Computed values

crystal & space group & functional & reflectance (450 nm) [%] & reflectance (550 nm) [%] & reflectance (633 nm) [%] & reflectance (650 nm) [%] \\
\hline
La2Ni4InSn3 & P-4m2 & r²SCAN & 40 & 43 & 48 & 49 \\